1. lithium silver gallium telluride (LiAgGa2Te4) [#82]: SG4 (remark: doubtful: it includes the strain energy of another functional's geometry) ΔHf -0.36 eV atom⁻¹
2. calcium lanthanum telluride (CaLa2Te3) [#164]: GGA-PBEsol ΔHf -1.61 eV atom⁻¹